Computed values

compound; symmetry; case; method; result
monoclinic tungsten oxytribromide; C2/m; -; rev-vdW-DF2; average DOS within approximately ±0.2 eV of the Fermi level 0.957 states/eV per atom
monoclinic C₂H₁₂B₂N₂; P2₁/c; -; HSE06+D3; theoretical direct band gap 7.748 eV
Sn2GeCdSe4; Pm; on the lattice of Sn2GeZnSe4; r2SCAN+rVV10; "mean distance to the closest neighbouring atom 2.615 Å; mean bond length between the Cd site and its 4 nearest neighbours 2.664 Å"
rhombohedral Al₂NiRu₄W; R-3m; -2.4% isotropic strain within the (10-10) plane; DFT-HSE06; "average DOS within approximately ±0.2 eV of the Fermi level 0.432 states/eV per atom; strain energy 25.75 meV atom⁻¹; mean in-plane stress (negative in compression) -13.36 GPa"